Calculated properties

## a-SiO₂ with a surface OH coverage of 4.1 per nm², reaction [C2H3O2]* + Mo(CO)6 → [C2H3O2]Mo(CO)5* + CO at a full inhibitor layer of acetic acid (bound by AcOH + OH* → C2H3O2* + H2O; 3.4 per nm²), at a gas pressure of 10 Pa, in a 1.45 nm² simulation cell
transition-state theory on r²SCAN+rVV10 results
remark: not checked against measurements; one patch of a glass that a learned potential made; the slab has a lower form; with estimated vibrations
Arrhenius desorption energy E_des of the gaseous product, T = 250 °C: 0.11 eV
log10(ν_des / s⁻¹) of the gaseous product at 250 °C: 13.5
log10 of the first-order rate constant for desorption of the gaseous product in s⁻¹ at 250 °C: 12.5